Crystal; Case; Theory; Remark; Result
a parallel bilayer of ZrSe2 on GaSe in AbbA BcA stacking; sites lettered from the bottom, anions in capitals, strained to a common lattice; HSE06 on r2SCAN+rVV10 geometries; not checked against measurements; "valence band maximum relative to the vacuum above (at Γ) -6.142 eV; share of the valence band maximum on layer 1 from the bottom 0.00 %; share of the valence band maximum on layer 2 from the bottom 100 %; conduction band minimum relative to the vacuum above (at M) -5.036 eV; share of the conduction band minimum on layer 1 from the bottom 1 %; share of the conduction band minimum on layer 2 from the bottom 99 %"
the aqueous cleavage of the W-O bond of WO2(OH)-OWO2OH (a cluster model of WO3) by acetic acid; 3 further explicit waters, etchant at 1 mol/L, a path on which the metal first binds the new group; ωB97M-V/SMD//B3LYP-D4; "this method missed its lab check; the change with temperature is unreliable; rough, as its top isn't a saddle; the metal has fewer neighbors than in many solids, so may react far more easily than its film; the metal may hold too few waters; ωB97M-V's barriers on metals are below measured ones; forms with a further bridge, which can be much lower, were left out"; "Gibbs energy barrier at 80 °C (largest rise from the reactants or any minimum reached first) 54.2 kJ/mol; log10 of the Eyring rate per bond in s⁻¹ (80 °C, 1 mol/L of etchant) 4.9"